Q: What does HSE06 fit to orders give for Y4NiMn3O12 (P-1, no. 2) (transition: Curie) (remark: from a doubtful fit)?
A: The MFA Curie temperature from a fit to magnetic orderings calculated with HSE06 is 192 K, the Curie–Weiss temperature ΘCW from a spin-model fit to HSE06 energies of magnetic orders is 181 K, the magnon bandwidth W from a fit to HSE06 energies of magnetic configurations is 70 meV and the spin-wave stiffness constant from a fit to HSE06 energies of magnetic configurations is 62 meV Å².